Relaxed structures from a DFT study of a Ga vacancy near the interface of pseudomorphic Al0.5Ga0.5N on GaN(0001)

They can include metastable forms and reference structures, such as a clean host or a free molecule. Learned potentials proposed many of the starting structures, and made any amorphous part.

A periodic cell (Al40Ga119N160, charge +1, net moment 4 μB), relaxed in HSE06:
319
Lattice="12.7344 0 0 0 11.0283 0 0 0 25.6158" pbc="T T T"
N 3.181 1.836 0.682
N 6.372 1.838 0.718
N 9.548 1.838 0.679
N 12.732 1.838 0.718
N 1.588 4.596 0.682
N 4.778 4.598 0.727
N 7.959 4.596 0.677
N 11.141 4.598 0.721
N 3.185 7.358 0.719
N 6.368 7.353 0.677
N 9.552 7.354 0.725
N 12.728 7.353 0.677
N 1.592 10.108 0.721
N 4.773 10.106 0.677
N 7.961 10.111 0.724
N 11.139 10.108 0.68
Ga 1.588 0.918 1.327
Ga 4.777 0.913 1.313
Ga 7.965 0.921 1.339
Ga 11.134 0.915 1.325
Ga 3.178 3.674 1.308
Ga 6.379 3.676 1.327
Ga 9.545 3.673 1.324
Ga 12.731 3.676 1.327
Ga 1.585 6.44 1.314
Ga 4.78 6.445 1.327
Ga 7.954 6.431 1.326
Ga 11.145 6.437 1.339
Ga 3.188 9.196 1.338
Ga 6.364 9.188 1.325
Ga 9.555 9.193 1.34
Ga 12.726 9.188 1.325
N 1.585 0.919 3.287
N 4.78 0.917 3.279
N 7.961 0.919 3.3
N 11.139 0.917 3.292
N 3.181 3.676 3.303
N 6.374 3.672 3.287
N 9.548 3.674 3.291
N 12.73 3.672 3.287
N 1.591 6.442 3.28
N 4.774 6.444 3.288
N 7.955 6.431 3.293
N 11.144 6.433 3.301
N 3.184 9.197 3.302
N 6.366 9.19 3.292
N 9.552 9.19 3.301
N 12.73 9.19 3.291
Ga 3.184 1.833 3.872
Ga 6.369 1.837 3.916
Ga 9.551 1.838 3.925
Ga 12.729 1.836 3.916
Ga 1.586 4.6 3.872
Ga 4.779 4.599 3.867
Ga 7.961 4.595 3.923
Ga 11.139 4.594 3.919
Ga 3.182 7.357 3.916
Ga 6.369 7.355 3.923
Ga 9.549 7.351 3.924
Ga 12.733 7.355 3.923
Ga 1.586 10.109 3.919
Ga 4.779 10.11 3.922
Ga 7.959 10.108 3.922
Ga 11.14 10.109 3.925
N 3.183 1.59 5.808
N 1.377 4.721 5.807
N 4.988 4.72 5.805
N 6.375 1.834 5.887
N 9.55 1.839 5.889
N 12.724 1.834 5.887
N 7.967 4.596 5.888
N 11.133 4.596 5.886
N 3.182 7.364 5.888
N 6.374 7.36 5.888
N 9.549 7.35 5.888
N 12.726 7.36 5.888
N 1.583 10.102 5.887
N 4.782 10.102 5.889
N 7.962 10.109 5.886
N 11.137 10.11 5.888
Ga 1.538 0.898 6.548
Ga 4.827 0.898 6.548
Ga 7.97 0.911 6.526
Ga 11.129 0.912 6.526
Ga 6.411 3.644 6.548
Ga 12.687 3.644 6.548
Ga 9.55 3.671 6.526
Ga 7.962 6.433 6.524
Ga 11.137 6.433 6.524
Ga 1.594 6.492 6.548
Ga 4.77 6.491 6.548
Ga 3.182 9.205 6.526
Ga 6.38 9.193 6.526
Ga 9.549 9.186 6.524
Ga 12.719 9.193 6.526
N 1.581 0.914 8.491
N 4.783 0.915 8.489
N 7.957 0.92 8.485
N 11.141 0.92 8.483
N 6.373 3.671 8.491
N 9.55 3.674 8.482
N 12.725 3.671 8.491
N 1.59 6.444 8.489
N 4.774 6.444 8.491
N 7.958 6.432 8.482
N 11.141 6.431 8.484
N 3.182 9.192 8.486
N 6.37 9.192 8.482
N 9.549 9.19 8.484
N 12.729 9.192 8.482
N 3.182 3.677 8.749
Ga 3.183 1.779 9.138
Ga 6.372 1.834 9.14
Ga 9.55 1.838 9.125
Ga 12.724 1.834 9.14
Ga 1.539 4.627 9.137
Ga 4.825 4.625 9.14
Ga 7.97 4.599 9.127
Ga 11.128 4.598 9.13
Ga 3.181 7.358 9.14
Ga 6.379 7.361 9.127
Ga 9.548 7.354 9.123
Ga 12.722 7.361 9.127
Ga 1.584 10.098 9.131
Ga 4.781 10.099 9.128
Ga 7.961 10.11 9.126
Ga 11.138 10.111 9.123
N 3.184 1.83 11.087
N 6.364 1.837 11.088
N 9.551 1.84 11.077
N 12.729 1.837 11.088
N 1.585 4.601 11.086
N 4.779 4.599 11.092
N 7.961 4.596 11.077
N 11.137 4.594 11.082
N -0.001 7.355 11.077
N 3.18 7.352 11.088
N 6.369 7.355 11.077
N 9.547 7.351 11.08
N 1.587 10.107 11.083
N 4.777 10.109 11.078
N 7.956 10.108 11.081
N 11.143 10.111 11.076
Ga 1.586 0.916 11.723
Ga 4.777 0.913 11.734
Ga 7.962 0.918 11.718
Ga 11.135 0.916 11.729
Ga 3.18 3.675 11.724
Ga 6.375 3.676 11.723
Ga 9.547 3.674 11.729
Ga 12.727 3.676 11.723
Ga 1.585 6.439 11.734
Ga 4.778 6.442 11.723
Ga 7.957 6.433 11.727
Ga 11.141 6.435 11.716
Ga 3.184 9.194 11.72
Ga 6.367 9.19 11.728
Ga 9.551 9.191 11.714
Ga 12.727 9.19 11.728
N 1.62 0.937 13.668
N 4.745 0.901 13.692
N 7.989 0.937 13.666
N 11.111 0.902 13.689
N 0.028 3.694 13.668
N 3.152 3.659 13.685
N 6.397 3.694 13.669
N 9.519 3.659 13.689
N 1.56 6.417 13.691
N 7.928 6.416 13.688
N 4.805 6.452 13.668
N 11.172 6.451 13.665
N 3.213 9.209 13.667
N 6.336 9.173 13.689
N 9.58 9.208 13.664
N 12.703 9.173 13.689
Ga 0 1.839 14.291
Al 3.181 1.838 14.275
Ga 6.37 1.839 14.291
Al 9.548 1.838 14.276
Al 1.589 4.595 14.275
Ga 4.777 4.597 14.289
Al 7.957 4.596 14.276
Ga 11.143 4.598 14.29
Ga 3.185 7.355 14.291
Al 6.366 7.352 14.276
Ga 9.552 7.354 14.288
Al 12.73 7.352 14.276
Ga 1.592 10.11 14.291
Al 4.774 10.108 14.277
Ga 7.961 10.111 14.289
Al 11.139 10.109 14.275
N 3.15 1.82 16.167
N 9.517 1.82 16.168
N 0.028 1.855 16.243
N 6.395 1.855 16.243
N 1.559 4.577 16.167
N 4.803 4.612 16.242
N 7.926 4.577 16.168
N 11.17 4.612 16.243
N 6.334 7.334 16.168
N 12.701 7.334 16.168
N 3.211 7.37 16.244
N 9.578 7.369 16.242
N 1.619 10.126 16.243
N 4.742 10.091 16.169
N 7.987 10.126 16.242
N 11.109 10.091 16.167
Al 1.596 0.923 16.809
Ga 4.765 0.914 16.814
Al 7.963 0.923 16.809
Ga 11.132 0.914 16.814
Al 0.004 3.68 16.809
Ga 3.173 3.671 16.814
Al 6.372 3.68 16.809
Ga 9.54 3.671 16.814
Ga 1.581 6.428 16.814
Al 4.78 6.437 16.809
Ga 7.949 6.428 16.814
Al 11.147 6.437 16.809
Al 3.188 9.194 16.81
Ga 6.357 9.185 16.814
Al 9.555 9.194 16.808
Ga 12.723 9.185 16.814
N 1.625 0.94 18.701
N 7.992 0.939 18.701
N 0.033 3.697 18.701
N 6.4 3.697 18.701
N 4.808 6.453 18.701
N 11.175 6.454 18.701
N 3.217 9.21 18.702
N 9.584 9.21 18.7
N 4.743 0.902 18.77
N 11.11 0.901 18.77
N 3.151 3.659 18.77
N 9.518 3.659 18.77
N 1.559 6.415 18.77
N 7.926 6.416 18.77
N 6.335 9.173 18.77
N 12.702 9.173 18.77
Ga 0.007 1.844 19.338
Al 3.177 1.836 19.338
Ga 6.375 1.844 19.338
Al 9.544 1.835 19.337
Al 1.585 4.592 19.338
Ga 4.783 4.601 19.339
Al 7.952 4.593 19.337
Ga 11.15 4.601 19.338
Al 6.361 7.35 19.337
Al 12.728 7.35 19.337
Ga 3.191 7.357 19.338
Ga 9.558 7.358 19.338
Ga 1.599 10.115 19.338
Al 4.769 10.107 19.337
Ga 7.967 10.115 19.338
Al 11.136 10.107 19.337
N 3.148 1.819 21.23
N 9.515 1.819 21.229
N 1.556 4.576 21.23
N 7.923 4.576 21.229
N 6.332 7.333 21.23
N 12.699 7.333 21.23
N 4.74 10.09 21.229
N 11.107 10.089 21.229
N 0.029 1.856 21.299
N 6.397 1.856 21.299
N 4.805 4.613 21.3
N 11.172 4.614 21.299
N 3.213 7.37 21.299
N 9.58 7.371 21.298
N 1.621 10.128 21.299
N 7.989 10.127 21.298
Al 1.596 0.923 21.864
Ga 4.765 0.914 21.863
Al 7.964 0.922 21.864
Ga 11.131 0.913 21.862
Al 0.004 3.68 21.865
Ga 3.173 3.671 21.863
Al 6.372 3.68 21.864
Ga 9.54 3.671 21.862
Ga 1.581 6.428 21.863
Al 4.78 6.437 21.865
Ga 7.949 6.428 21.862
Al 11.146 6.437 21.864
Al 3.188 9.194 21.863
Ga 6.357 9.185 21.862
Al 9.555 9.194 21.865
Ga 12.723 9.185 21.862
N 1.626 0.94 23.762
N 4.741 0.9 23.824
N 7.995 0.939 23.76
N 11.107 0.899 23.822
N 0.034 3.698 23.762
N 3.149 3.658 23.826
N 6.402 3.698 23.762
N 9.516 3.657 23.822
N 1.557 6.415 23.824
N 7.925 6.415 23.822
N 4.811 6.455 23.762
N 11.176 6.455 23.76
N 3.218 9.212 23.759
N 6.334 9.172 23.822
N 9.585 9.211 23.761
N 12.699 9.172 23.822
Ga 0.002 1.841 24.378
Al 3.179 1.836 24.391
Ga 6.374 1.841 24.379
Al 9.547 1.837 24.392
Al 1.586 4.595 24.391
Ga 4.781 4.6 24.381
Al 7.957 4.595 24.391
Ga 11.145 4.6 24.381
Ga 3.188 7.358 24.379
Al 6.365 7.352 24.391
Ga 9.555 7.356 24.384
Al 12.728 7.352 24.391
Ga 1.596 10.111 24.381
Al 4.772 10.106 24.39
Ga 7.964 10.113 24.384
Al 11.138 10.108 24.393

A periodic cell (Al40Ga119N160, net moment 3 μB), relaxed in HSE06:
319
Lattice="12.7344 0 0 0 11.0283 0 0 0 25.6158" pbc="T T T"
N 3.181 1.837 0.679
N 6.371 1.838 0.719
N 9.548 1.838 0.68
N 12.733 1.839 0.719
N 1.588 4.596 0.679
N 4.778 4.598 0.724
N 7.958 4.596 0.678
N 11.142 4.598 0.723
N 3.185 7.358 0.72
N 6.367 7.353 0.678
N 9.552 7.353 0.727
N 12.729 7.353 0.678
N 1.592 10.109 0.722
N 4.773 10.107 0.678
N 7.961 10.111 0.725
N 11.139 10.108 0.681
Ga 1.591 0.92 1.337
Ga 4.774 0.914 1.324
Ga 7.964 0.922 1.346
Ga 11.136 0.916 1.333
Ga -0.001 3.677 1.337
Ga 3.178 3.674 1.316
Ga 6.376 3.677 1.337
Ga 9.545 3.674 1.333
Ga 1.586 6.437 1.324
Ga 4.78 6.443 1.338
Ga 7.953 6.431 1.335
Ga 11.147 6.436 1.348
Ga 3.188 9.196 1.347
Ga 6.362 9.188 1.333
Ga 9.555 9.193 1.348
Ga 12.728 9.188 1.333
N 1.587 0.922 3.292
N 4.778 0.919 3.283
N 7.96 0.919 3.303
N 11.139 0.917 3.295
N 3.181 3.676 3.293
N 6.371 3.673 3.291
N 9.548 3.675 3.295
N 12.733 3.673 3.292
N 1.592 6.439 3.284
N 4.773 6.441 3.292
N 7.954 6.431 3.297
N 11.145 6.433 3.305
N 3.184 9.197 3.304
N 6.364 9.19 3.295
N 9.552 9.189 3.304
N 12.732 9.19 3.295
Ga 3.184 1.843 3.897
Ga 6.367 1.838 3.929
Ga 9.551 1.839 3.935
Ga 12.731 1.838 3.929
Ga 1.595 4.596 3.897
Ga 4.771 4.595 3.893
Ga 7.958 4.594 3.936
Ga 11.142 4.593 3.933
Ga 9.549 7.349 3.934
Ga 0.002 7.353 3.936
Ga 3.182 7.357 3.929
Ga 6.365 7.353 3.936
Ga 1.588 10.113 3.933
Ga 4.777 10.114 3.936
Ga 7.958 10.108 3.932
Ga 11.142 10.109 3.935
N 3.183 1.616 5.821
N 1.396 4.71 5.82
N 4.967 4.709 5.818
N 6.375 1.834 5.89
N 9.55 1.838 5.894
N 12.724 1.834 5.891
N 7.965 4.592 5.894
N 11.135 4.592 5.893
N 9.549 7.349 5.893
N 3.182 7.366 5.891
N 6.37 7.359 5.895
N 12.729 7.359 5.895
N 1.582 10.106 5.893
N 4.783 10.107 5.895
N 7.962 10.109 5.892
N 11.137 10.109 5.894
Ga 7.966 0.914 6.532
Ga 11.133 0.914 6.533
Ga 9.55 3.673 6.534
Ga 7.957 6.431 6.531
Ga 11.142 6.43 6.531
Ga 3.182 9.206 6.533
Ga 6.375 9.192 6.534
Ga 9.549 9.185 6.53
Ga 12.725 9.192 6.534
Ga 1.551 0.912 6.559
Ga 4.814 0.913 6.559
Ga 6.391 3.648 6.558
Ga 12.707 3.647 6.559
Ga 1.602 6.474 6.559
Ga 4.762 6.473 6.558
N 1.582 0.915 8.497
N 4.782 0.915 8.495
N 7.958 0.919 8.491
N 11.14 0.919 8.488
N 6.373 3.673 8.497
N 9.549 3.676 8.489
N 12.725 3.672 8.497
N 1.589 6.443 8.495
N 4.774 6.443 8.497
N 7.958 6.433 8.487
N 11.14 6.432 8.489
N 3.182 9.193 8.491
N 6.368 9.191 8.489
N 9.549 9.189 8.489
N 12.73 9.191 8.489
N 3.182 3.677 8.567
Ga 6.365 1.838 9.136
Ga 9.55 1.839 9.125
Ga 12.731 1.837 9.136
Ga 3.183 1.864 9.094
Ga 1.613 4.584 9.094
Ga 4.751 4.583 9.096
Ga 7.959 4.597 9.127
Ga 11.139 4.596 9.13
Ga 3.181 7.354 9.136
Ga 6.369 7.353 9.127
Ga 9.548 7.351 9.125
Ga 12.731 7.353 9.127
Ga 1.589 10.108 9.13
Ga 4.775 10.109 9.128
Ga 7.957 10.109 9.127
Ga 11.141 10.11 9.124
N 3.184 1.829 11.077
N 6.365 1.836 11.09
N 9.551 1.839 11.081
N 12.729 1.836 11.091
N 1.583 4.602 11.077
N 4.781 4.6 11.083
N 7.962 4.597 11.082
N 11.136 4.594 11.087
N 3.179 7.353 11.09
N 6.37 7.355 11.081
N 9.547 7.351 11.084
N 12.732 7.356 11.082
N 1.586 10.106 11.087
N 4.777 10.108 11.082
N 7.956 10.109 11.086
N 11.142 10.111 11.08
Ga 1.596 0.921 11.71
Ga 4.768 0.918 11.721
Ga 7.959 0.92 11.714
Ga 11.138 0.918 11.725
Ga 0.003 3.681 11.71
Ga 3.18 3.675 11.693
Ga 6.364 3.681 11.71
Ga 9.547 3.675 11.725
Ga 1.586 6.429 11.721
Ga 4.777 6.431 11.71
Ga 7.955 6.432 11.723
Ga 11.142 6.434 11.713
Ga 3.184 9.192 11.715
Ga 6.364 9.189 11.724
Ga 9.551 9.191 11.712
Ga 12.729 9.189 11.724
N 1.62 0.936 13.666
N 4.745 0.901 13.69
N 7.989 0.937 13.668
N 11.11 0.901 13.691
N 0.028 3.694 13.666
N 3.152 3.659 13.678
N 6.398 3.694 13.666
N 9.519 3.659 13.691
N 1.56 6.418 13.69
N 7.928 6.416 13.69
N 4.805 6.453 13.666
N 11.171 6.451 13.667
N 3.213 9.209 13.668
N 6.336 9.173 13.691
N 9.58 9.208 13.666
N 12.702 9.173 13.691
Ga 0.001 1.84 14.282
Al 3.181 1.841 14.263
Ga 6.368 1.84 14.282
Al 9.548 1.838 14.271
Al 1.592 4.594 14.263
Ga 4.773 4.595 14.276
Al 7.956 4.594 14.27
Ga 11.144 4.596 14.283
Ga 3.185 7.354 14.282
Al 6.364 7.352 14.27
Ga 9.552 7.354 14.284
Al 12.732 7.352 14.27
Ga 1.593 10.112 14.283
Al 4.773 10.11 14.27
Ga 7.96 10.111 14.284
Al 11.14 10.109 14.271
N 3.15 1.82 16.163
N 9.517 1.82 16.167
N 0.027 1.855 16.241
N 6.395 1.855 16.241
N 1.559 4.577 16.163
N 4.803 4.612 16.238
N 7.926 4.577 16.166
N 11.17 4.612 16.242
N 6.334 7.334 16.166
N 12.701 7.334 16.166
N 3.211 7.369 16.241
N 9.578 7.37 16.242
N 1.619 10.126 16.242
N 4.742 10.091 16.167
N 7.987 10.126 16.242
N 11.109 10.091 16.167
Al 1.597 0.923 16.802
Ga 4.764 0.915 16.805
Al 7.963 0.923 16.803
Ga 11.133 0.914 16.808
Al 0.005 3.68 16.802
Ga 3.174 3.672 16.805
Al 6.37 3.68 16.802
Ga 9.541 3.672 16.808
Ga 1.582 6.427 16.805
Al 4.779 6.436 16.801
Ga 7.949 6.428 16.808
Al 11.147 6.437 16.803
Al 3.188 9.194 16.803
Ga 6.357 9.185 16.808
Al 9.555 9.194 16.804
Ga 12.724 9.185 16.808
N 1.625 0.94 18.697
N 7.992 0.939 18.698
N 0.033 3.697 18.697
N 6.4 3.697 18.697
N 4.809 6.453 18.697
N 11.176 6.454 18.698
N 3.217 9.21 18.698
N 9.584 9.21 18.698
N 4.743 0.902 18.766
N 11.11 0.901 18.767
N 3.151 3.659 18.766
N 9.518 3.658 18.767
N 1.559 6.415 18.766
N 7.927 6.416 18.767
N 6.335 9.172 18.767
N 12.702 9.172 18.767
Ga 0.008 1.844 19.334
Al 3.177 1.836 19.333
Ga 6.374 1.844 19.334
Al 9.544 1.835 19.334
Al 1.586 4.592 19.333
Ga 4.782 4.6 19.333
Al 7.952 4.592 19.333
Ga 11.15 4.601 19.334
Al 6.361 7.349 19.333
Al 12.728 7.349 19.333
Ga 3.191 7.357 19.333
Ga 9.558 7.358 19.335
Ga 1.599 10.115 19.333
Al 4.769 10.107 19.333
Ga 7.966 10.114 19.334
Al 11.136 10.107 19.334
N 3.148 1.819 21.227
N 9.515 1.818 21.226
N 1.556 4.575 21.227
N 7.923 4.576 21.227
N 6.332 7.333 21.227
N 12.699 7.333 21.227
N 4.74 10.09 21.226
N 11.107 10.089 21.227
N 0.03 1.856 21.296
N 6.397 1.856 21.296
N 4.805 4.613 21.296
N 11.172 4.614 21.296
N 3.213 7.37 21.296
N 9.581 7.371 21.296
N 1.621 10.128 21.295
N 7.989 10.127 21.296
Al 1.596 0.923 21.863
Ga 4.765 0.914 21.861
Al 7.964 0.922 21.863
Ga 11.131 0.913 21.862
Al 0.004 3.68 21.863
Ga 3.173 3.671 21.862
Al 6.372 3.68 21.863
Ga 9.54 3.671 21.862
Ga 1.581 6.428 21.861
Al 4.78 6.437 21.863
Ga 7.949 6.428 21.862
Al 11.147 6.437 21.864
Al 3.188 9.194 21.862
Ga 6.357 9.185 21.862
Al 9.555 9.194 21.865
Ga 12.723 9.185 21.862
N 1.626 0.94 23.759
N 4.741 0.9 23.821
N 7.995 0.939 23.759
N 11.107 0.899 23.821
N 0.034 3.697 23.759
N 3.149 3.658 23.823
N 6.402 3.698 23.759
N 9.516 3.657 23.821
N 1.557 6.415 23.822
N 7.925 6.414 23.822
N 4.811 6.455 23.759
N 11.176 6.455 23.759
N 3.218 9.212 23.757
N 6.333 9.171 23.821
N 9.585 9.211 23.761
N 12.699 9.171 23.821
Ga 0.003 1.841 24.383
Al 3.179 1.836 24.393
Ga 6.373 1.841 24.383
Al 9.547 1.837 24.396
Al 1.587 4.595 24.393
Ga 4.781 4.6 24.384
Al 7.956 4.594 24.395
Ga 11.146 4.6 24.386
Ga 3.188 7.358 24.383
Al 6.365 7.352 24.395
Ga 9.556 7.356 24.389
Al 12.729 7.352 24.395
Ga 1.596 10.112 24.385
Al 4.772 10.107 24.394
Ga 7.964 10.113 24.388
Al 11.138 10.108 24.396

A periodic cell (Al40Ga119N160, net moment 1 μB), relaxed in HSE06:
319
Lattice="12.7344 0 0 0 11.0283 0 0 0 25.6158" pbc="T T T"
N -0.001 1.841 0.719
N 3.18 1.837 0.678
N 6.371 1.838 0.719
N 9.549 1.838 0.68
N 1.589 4.596 0.674
N 4.777 4.598 0.723
N 7.96 4.596 0.678
N 11.146 4.597 0.724
N 3.183 7.356 0.72
N 6.367 7.353 0.678
N 9.553 7.353 0.727
N 12.732 7.35 0.68
N 1.592 10.109 0.722
N 4.773 10.107 0.677
N 7.961 10.111 0.725
N 11.14 10.108 0.681
Ga 1.59 0.921 1.337
Ga 4.772 0.915 1.322
Ga 7.965 0.922 1.345
Ga 11.138 0.917 1.333
Ga 3.173 3.677 1.325
Ga 6.375 3.678 1.336
Ga 9.549 3.675 1.335
Ga 1.586 6.428 1.339
Ga 4.778 6.443 1.337
Ga 7.955 6.431 1.334
Ga 3.186 9.194 1.346
Ga 6.362 9.188 1.332
Ga 9.557 9.193 1.348
Ga 12.728 9.185 1.335
Ga 0.008 3.681 1.353
Ga 11.149 6.435 1.351
N 1.585 0.92 3.289
N 4.778 0.918 3.282
N 7.96 0.92 3.303
N 11.138 0.917 3.294
N 0.005 3.675 3.298
N 3.179 3.678 3.288
N 6.372 3.674 3.29
N 9.55 3.676 3.295
N 1.594 6.432 3.29
N 4.774 6.443 3.29
N 7.955 6.432 3.296
N 11.146 6.433 3.305
N 3.184 9.197 3.303
N 6.364 9.19 3.295
N 9.552 9.19 3.304
N 12.731 9.188 3.295
Ga 6.366 1.838 3.921
Ga 9.553 1.84 3.931
Ga 12.731 1.844 3.928
Ga 3.18 1.85 3.885
Ga 4.763 4.593 3.882
Ga 7.96 4.594 3.93
Ga 11.152 4.591 3.938
Ga 0.008 7.347 3.942
Ga 9.553 7.349 3.931
Ga 3.175 7.353 3.928
Ga 6.364 7.352 3.93
Ga 1.586 10.113 3.927
Ga 4.774 10.113 3.929
Ga 7.959 10.108 3.928
Ga 11.143 10.109 3.934
Ga 1.596 4.595 3.998
N 3.183 1.603 5.811
N 4.978 4.713 5.809
N 6.374 1.832 5.89
N 9.546 1.839 5.892
N 12.718 1.841 5.89
N 1.545 4.625 5.885
N 7.962 4.594 5.893
N 11.13 4.59 5.894
N 3.175 7.367 5.891
N 6.369 7.36 5.893
N 9.548 7.35 5.893
N 12.729 7.366 5.897
N 1.579 10.11 5.891
N 4.778 10.104 5.894
N 7.96 10.109 5.89
N 11.135 10.115 5.894
Ga 1.538 0.916 6.539
Ga 4.818 0.905 6.546
Ga 7.969 0.913 6.525
Ga 11.136 0.924 6.524
Ga 6.4 3.646 6.546
Ga 0.042 3.695 6.513
Ga 9.56 3.676 6.524
Ga 1.595 6.391 6.513
Ga 7.959 6.433 6.523
Ga 11.149 6.427 6.517
Ga 4.753 6.481 6.538
Ga 3.171 9.197 6.523
Ga 6.374 9.192 6.524
Ga 9.551 9.187 6.523
Ga 12.723 9.186 6.523
N 1.579 0.917 8.49
N 4.782 0.915 8.491
N 7.955 0.92 8.488
N 11.138 0.922 8.486
N 6.372 3.672 8.493
N 9.545 3.674 8.485
N 12.721 3.675 8.488
N 1.585 6.447 8.486
N 4.772 6.445 8.489
N 7.955 6.433 8.484
N 11.137 6.434 8.485
N 3.179 9.194 8.488
N 6.368 9.193 8.484
N 9.546 9.191 8.486
N 12.726 9.196 8.485
N 3.184 3.676 8.754
Ga 3.179 1.784 9.127
Ga 6.369 1.835 9.136
Ga 9.55 1.84 9.12
Ga 12.723 1.846 9.125
Ga 1.542 4.626 9.109
Ga 4.819 4.627 9.13
Ga 7.968 4.599 9.121
Ga 11.134 4.596 9.115
Ga 3.17 7.355 9.124
Ga 6.373 7.36 9.119
Ga 9.549 7.353 9.117
Ga 12.727 7.359 9.112
Ga 1.581 10.102 9.122
Ga 4.776 10.1 9.122
Ga 7.959 10.11 9.122
Ga 11.138 10.114 9.117
N 3.183 1.83 11.085
N 6.362 1.838 11.089
N 9.549 1.841 11.077
N 12.728 1.838 11.085
N 1.583 4.602 11.08
N 4.779 4.601 11.091
N 7.959 4.598 11.077
N 11.135 4.595 11.08
N 3.178 7.354 11.084
N 6.367 7.356 11.076
N 9.544 7.352 11.079
N 12.731 7.357 11.074
N 1.585 10.108 11.082
N 4.776 10.11 11.077
N 7.954 10.11 11.082
N 11.14 10.113 11.076
Ga 1.584 0.918 11.714
Ga 4.774 0.914 11.727
Ga 7.961 0.92 11.712
Ga 11.136 0.918 11.72
Ga 3.175 3.678 11.712
Ga 6.372 3.678 11.717
Ga 9.547 3.676 11.72
Ga 12.728 3.679 11.71
Ga 1.583 6.438 11.72
Ga 4.774 6.443 11.714
Ga 7.955 6.434 11.72
Ga 11.141 6.436 11.706
Ga 3.181 9.194 11.71
Ga 6.364 9.19 11.722
Ga 9.55 9.191 11.708
Ga 12.726 9.189 11.719
N 1.619 0.938 13.665
N 4.744 0.902 13.69
N 7.987 0.938 13.665
N 11.109 0.903 13.687
N 0.027 3.695 13.664
N 3.151 3.66 13.681
N 6.396 3.695 13.667
N 9.518 3.66 13.687
N 1.559 6.418 13.687
N 7.926 6.417 13.686
N 4.803 6.454 13.665
N 11.17 6.452 13.661
N 3.212 9.21 13.664
N 6.335 9.174 13.687
N 9.579 9.209 13.662
N 12.701 9.174 13.686
Al 3.179 1.839 14.267
Ga 6.368 1.84 14.285
Al 9.547 1.839 14.269
Ga 12.733 1.841 14.282
Al 1.588 4.596 14.265
Ga 4.774 4.598 14.281
Al 7.956 4.596 14.27
Ga 11.142 4.599 14.281
Ga 3.182 7.356 14.283
Al 6.364 7.353 14.27
Ga 9.551 7.355 14.281
Al 12.729 7.353 14.268
Ga 1.591 10.111 14.283
Al 4.772 10.109 14.271
Ga 7.96 10.111 14.283
Al 11.138 10.11 14.268
N 3.149 1.821 16.163
N 9.516 1.821 16.164
N 0.026 1.856 16.239
N 6.394 1.856 16.24
N 1.558 4.577 16.161
N 4.802 4.613 16.238
N 7.925 4.578 16.164
N 11.169 4.613 16.238
N 6.333 7.335 16.164
N 12.7 7.335 16.163
N 3.21 7.37 16.239
N 9.577 7.37 16.238
N 1.618 10.127 16.239
N 4.741 10.091 16.165
N 7.986 10.127 16.239
N 11.108 10.092 16.163
Al 1.595 0.924 16.803
Ga 4.764 0.915 16.808
Al 7.963 0.923 16.804
Ga 11.131 0.915 16.808
Al 0.003 3.681 16.802
Ga 3.172 3.672 16.807
Al 6.37 3.681 16.803
Ga 9.54 3.672 16.808
Ga 1.58 6.429 16.806
Al 4.779 6.438 16.803
Ga 7.948 6.429 16.808
Al 11.146 6.438 16.803
Al 3.187 9.195 16.804
Ga 6.356 9.186 16.808
Al 9.554 9.194 16.803
Ga 12.723 9.186 16.807
N 1.624 0.94 18.696
N 7.992 0.94 18.697
N 0.033 3.697 18.695
N 6.4 3.697 18.697
N 4.808 6.454 18.696
N 11.175 6.454 18.696
N 3.216 9.211 18.697
N 9.583 9.211 18.696
N 4.742 0.902 18.765
N 11.109 0.902 18.765
N 3.151 3.659 18.765
N 9.518 3.659 18.765
N 1.558 6.416 18.764
N 7.926 6.416 18.766
N 6.334 9.173 18.766
N 12.701 9.173 18.765
Ga 0.007 1.844 19.335
Al 3.176 1.836 19.334
Ga 6.374 1.844 19.335
Al 9.544 1.836 19.334
Al 1.585 4.593 19.334
Ga 4.782 4.601 19.335
Al 7.952 4.593 19.335
Ga 11.149 4.601 19.335
Al 6.36 7.35 19.335
Ga 3.19 7.358 19.335
Ga 9.558 7.358 19.336
Al 12.727 7.35 19.334
Ga 1.598 10.115 19.335
Al 4.768 10.107 19.334
Ga 7.966 10.115 19.336
Al 11.135 10.107 19.334
N 3.147 1.819 21.225
N 9.515 1.819 21.225
N 1.556 4.576 21.225
N 7.923 4.576 21.226
N 6.332 7.333 21.226
N 12.698 7.333 21.225
N 4.74 10.09 21.225
N 11.106 10.09 21.226
N 0.029 1.857 21.294
N 6.397 1.857 21.295
N 4.805 4.614 21.295
N 11.172 4.614 21.294
N 3.213 7.371 21.294
N 9.581 7.371 21.295
N 1.621 10.128 21.294
N 7.989 10.128 21.295
Al 1.596 0.923 21.865
Ga 4.764 0.914 21.863
Al 7.964 0.923 21.865
Ga 11.131 0.914 21.864
Al 0.004 3.681 21.864
Ga 3.172 3.672 21.863
Al 6.372 3.681 21.865
Ga 9.54 3.671 21.864
Ga 1.58 6.429 21.863
Al 4.78 6.438 21.865
Ga 7.949 6.429 21.864
Al 11.147 6.437 21.866
Al 3.188 9.194 21.864
Ga 6.356 9.186 21.863
Al 9.555 9.194 21.866
Ga 12.723 9.185 21.864
N 1.626 0.94 23.758
N 4.741 0.9 23.821
N 7.995 0.94 23.759
N 11.108 0.9 23.821
N 0.034 3.698 23.757
N 3.149 3.658 23.82
N 6.403 3.698 23.759
N 9.517 3.657 23.821
N 1.557 6.415 23.819
N 7.926 6.415 23.821
N 4.81 6.455 23.759
N 11.177 6.454 23.759
N 3.218 9.212 23.757
N 6.333 9.172 23.821
N 9.586 9.211 23.76
N 12.699 9.171 23.821
Ga 0.003 1.843 24.387
Al 3.179 1.837 24.395
Ga 6.373 1.841 24.384
Al 9.547 1.837 24.397
Al 1.586 4.595 24.395
Ga 4.78 4.6 24.386
Al 7.957 4.594 24.396
Ga 11.148 4.599 24.39
Ga 3.186 7.357 24.387
Al 6.364 7.351 24.396
Ga 9.557 7.356 24.391
Al 12.73 7.35 24.398
Ga 1.596 10.112 24.387
Al 4.771 10.107 24.395
Ga 7.965 10.113 24.389
Al 11.139 10.108 24.398
